Computed values

crystal; system; functional; remark; binding energy (positive if bound) relative to interstitial H 0.5 Å into the h-BN (Fermi level at the VBM of monolayer MoS2) [eV]; binding energy (positive if bound) relative to interstitial H 0.5 Å into the h-BN (Fermi level at mid-gap of monolayer MoS2) [eV]
(V_S + H) complex near the h-BN/monolayer-MoS2 interface; z = 1.5 Å into the MoS2 monolayer, with z = 0 at interface 1; HSE06+D3(BJ); "one site in one model; the defect moves or rebonds away from this site; includes a wider rearrangement of the stack; not checked against measurements"; 0.50; 0.87